First-principles data

cubic Sc₆Al₂O (Fm3̄m), C_O center, on 1 of 4 sublattice sites by LDA (remark: doubtful: it includes the strain energy of another functional's geometry) -> substitution energy 5.11 eV